Computed values

Task: estimate the scalar-relativistic r2SCAN result for a free pair of neutral sodium and argon atoms (zero of energy at infinitely separated atoms, lowest electronic state obtained) (remark: not checked against measurements).
Answer: two-body interaction energy at 0.125 Å separation 10071.3 eV, two-body interaction energy at 0.15 Å separation 7397.9 eV, two-body interaction energy at 0.2 Å separation 4318.7 eV, two-body interaction energy at 0.25 Å separation 2713.8 eV, two-body interaction energy at 0.3 Å separation 1819.4 eV and two-body interaction energy at 0.35 Å separation 1292.2 eV

Task: estimate the scalar-relativistic MP2 result for a free pair of neutral zirconium and cadmium atoms (zero of energy at infinitely separated atoms, lowest electronic state obtained) (remark: not checked against measurements).
Answer: two-body interaction energy at 0.45 Å separation 3806.1 eV, two-body interaction energy at 0.5 Å separation 2786.3 eV, two-body interaction energy at 0.6 Å separation 1602.0 eV, two-body interaction energy at 0.7 Å separation 956.5 eV, two-body interaction energy at 0.8 Å separation 567.9 eV and two-body interaction energy at 0.9 Å separation 343.3 eV

Task: estimate the scalar-relativistic LDA result for a free pair of neutral xenon and hafnium atoms (zero of energy at infinitely separated atoms, lowest electronic state obtained) (remark: not checked against measurements; lacks spin-orbit coupling, which matters here).
Answer: two-body interaction energy at 3.25 Å separation -0.143 eV and two-body interaction energy at 3.5 Å separation -0.127 eV

Task: estimate the scalar-relativistic r2SCAN result for an isolated pair of neutral Rb and Sn atoms (lowest electronic state found, relative to the separate atoms) (remark: not checked against measurements).
Answer: two-body interaction energy at 1.3 Å separation 71.32 eV, two-body interaction energy at 1.4 Å separation 49.74 eV, two-body interaction energy at 1.5 Å separation 34.82 eV, two-body interaction energy at 1.6 Å separation 24.43 eV, two-body interaction energy at 1.8 Å separation 12.11 eV and two-body interaction energy at 2 Å separation 5.992 eV

Q: What does scalar-relativistic Hartree-Fock give for a free pair of neutral copper and technetium atoms (zero of energy at infinitely separated atoms, lowest electronic state obtained) (remark: not checked against measurements)?
A: The two-body interaction energy at 0.7 Å separation is 563.3 eV, the two-body interaction energy at 0.8 Å separation is 324.1 eV, the two-body interaction energy at 0.9 Å separation is 196.0 eV, the two-body interaction energy at 1 Å separation is 122.5 eV, the two-body interaction energy at 1.1 Å separation is 78.42 eV and the two-body interaction energy at 1.2 Å separation is 51.41 eV.

Task: estimate the scalar-relativistic MP2 result for a free pair of neutral strontium and lead atoms (zero of energy at infinitely separated atoms, lowest electronic state obtained) (remark: not checked against measurements; lacks spin-orbit coupling, which matters here).
Answer: two-body interaction energy at 1.8 Å separation 14.67 eV, two-body interaction energy at 2 Å separation 7.358 eV, two-body interaction energy at 2.2 Å separation 3.691 eV, two-body interaction energy at 2.4 Å separation 1.549 eV, two-body interaction energy at 2.6 Å separation 0.117 eV and two-body interaction energy at 2.8 Å separation -0.614 eV

Q: What does scalar-relativistic MP2 give for a free pair of neutral antimony and rhenium atoms (zero of energy at infinitely separated atoms, lowest electronic state obtained) (remark: not checked against measurements; lacks spin-orbit coupling, which matters here)?
A: The two-body interaction energy at 1.1 Å separation is 191.1 eV, the two-body interaction energy at 1.2 Å separation is 124.1 eV, the two-body interaction energy at 1.3 Å separation is 80.94 eV, the two-body interaction energy at 1.4 Å separation is 53.23 eV, the two-body interaction energy at 1.5 Å separation is 35.14 eV and the two-body interaction energy at 1.6 Å separation is 22.33 eV.

Q: What does scalar-relativistic LDA give for an isolated pair of neutral Fe and Sb atoms (lowest electronic state found, relative to the separate atoms) (remark: not checked against measurements)?
A: The two-body interaction energy at 0.7 Å separation is 625.4 eV, the two-body interaction energy at 0.8 Å separation is 384.1 eV, the two-body interaction energy at 0.9 Å separation is 244.3 eV, the two-body interaction energy at 1 Å separation is 156.6 eV, the two-body interaction energy at 1.1 Å separation is 98.87 eV and the two-body interaction energy at 1.2 Å separation is 61.99 eV.

Q: What does scalar-relativistic Hartree-Fock give for an isolated pair of neutral As and Ta atoms (lowest electronic state found, relative to the separate atoms) (remark: not checked against measurements)?
A: The two-body interaction energy at 0.35 Å separation is 8312.7 eV, the two-body interaction energy at 0.4 Å separation is 5634.8 eV, the two-body interaction energy at 0.45 Å separation is 3958.9 eV, the two-body interaction energy at 0.5 Å separation is 2850.1 eV, the two-body interaction energy at 0.6 Å separation is 1507.2 eV and the two-body interaction energy at 0.7 Å separation is 828.0 eV.

Q: What does scalar-relativistic ωB97M-V give for an isolated system of two neutral rubidium atoms (zero of energy at infinitely separated atoms, lowest electronic state obtained) (remark: not checked against measurements)?
A: The two-body interaction energy at 0.7 Å separation is 692.6 eV, the two-body interaction energy at 0.8 Å separation is 438.3 eV, the two-body interaction energy at 0.9 Å separation is 292.4 eV, the two-body interaction energy at 1 Å separation is 200.8 eV, the two-body interaction energy at 1.1 Å separation is 140.4 eV and the two-body interaction energy at 1.2 Å separation is 99.89 eV.

Task: estimate the scalar-relativistic ωB97M-V result for a free pair of neutral gallium and osmium atoms (zero of energy at infinitely separated atoms, lowest electronic state obtained) (remark: not checked against measurements; lacks spin-orbit coupling, which matters here).
Answer: two-body interaction energy at 1 Å separation 173.4 eV, two-body interaction energy at 1.1 Å separation 108.7 eV, two-body interaction energy at 1.2 Å separation 68.88 eV, two-body interaction energy at 1.3 Å separation 44.05 eV, two-body interaction energy at 1.4 Å separation 28.14 eV and two-body interaction energy at 1.5 Å separation 17.32 eV

Q: What does scalar-relativistic ωB97M-V give for a free pair of neutral vanadium and zinc atoms (zero of energy at infinitely separated atoms, lowest electronic state obtained) (remark: not checked against measurements)?
A: The two-body interaction energy at 2 Å separation is 1.432 eV, the two-body interaction energy at 2.2 Å separation is 0.420 eV and the two-body interaction energy at 2.4 Å separation is -0.006 eV.

Q: What does scalar-relativistic PBE0 give for a free pair of neutral bromine and tantalum atoms (zero of energy at infinitely separated atoms, lowest electronic state obtained) (remark: not checked against measurements)?
A: The two-body interaction energy at 0.8 Å separation is 519.9 eV, the two-body interaction energy at 0.9 Å separation is 321.4 eV and the two-body interaction energy at 1 Å separation is 203.2 eV.

Task: estimate the scalar-relativistic ωB97M-V result for a free pair of neutral neon and rhenium atoms (zero of energy at infinitely separated atoms, lowest electronic state obtained) (remark: not checked against measurements).
Answer: two-body interaction energy at 0.6 Å separation 597.1 eV, two-body interaction energy at 0.7 Å separation 337.2 eV and two-body interaction energy at 0.8 Å separation 200.6 eV

Q: What does scalar-relativistic ωB97M-V give for a free pair of neutral silver and platinum atoms (zero of energy at infinitely separated atoms, lowest electronic state obtained) (remark: not checked against measurements)?
A: The two-body interaction energy at 0.4 Å separation is 8145.2 eV, the two-body interaction energy at 0.45 Å separation is 5651.6 eV, the two-body interaction energy at 0.5 Å separation is 4040.1 eV, the two-body interaction energy at 0.6 Å separation is 2215.7 eV, the two-body interaction energy at 0.7 Å separation is 1271.4 eV and the two-body interaction energy at 0.8 Å separation is 742.9 eV.

Q: What does scalar-relativistic LDA give for a free pair of neutral aluminum and gallium atoms (zero of energy at infinitely separated atoms, lowest electronic state obtained) (remark: not checked against measurements)?
A: The two-body interaction energy at 1.1 Å separation is 40.34 eV, the two-body interaction energy at 1.2 Å separation is 26.99 eV, the two-body interaction energy at 1.3 Å separation is 18.12 eV, the two-body interaction energy at 1.4 Å separation is 11.97 eV, the two-body interaction energy at 1.5 Å separation is 7.607 eV and the two-body interaction energy at 1.6 Å separation is 4.487 eV.